Calculations on Ba₂TeH₂ [No. 139] with HSE06 yield a computed VBM–CBM gap of 2.41 eV.
Calculations on a (112̄0) slab of BaPdO₃ [No. 186] (11.3 Å thick) with vdW-DF-cx yield a computed lowest direct bandgap of 1.282 eV.
Calculations on a (110) slab of AuCu₂Zn [No. 47] (8.7 Å thick) with PET-OMat-S (machine-learned potential) yield a γ_surf of 0.98 J m-2.
With PBEsol, we obtain for the Si_Fe× defect (14-fold site) in Fe₅Al₂Si [No. 69] (periodic cell with 32 atoms) an avg. 1NN radial relaxation around the defect (+ outward, − inward) of 0.022 Å and a greatest distance moved by any host atom of 0.152 Å.
With SCAN, we obtain for Fe₈RuSi₁₅ [No. 107] an electronic density of states near the Fermi level (within about 0.4 eV) of 0.345 states/eV per atom.
With LDA, we obtain for SrPdSb [No. 194] an electronic density of states near the Fermi level (within about 0.4 eV) of 0.697 states/eV per atom.
With HSE06, we obtain for Cs₂BaZn₂S₄ [No. 12] an average distance d_avg from Zn to the 4 nearest atoms of 2.423 Å.
With optB88-vdW, we obtain for a two-dimensional (2D) nanosheet of Hf₃S₂SeTe₃ [No. 146] (4L) (remark: doubtful) an E_vac − E_F of 4.81 eV.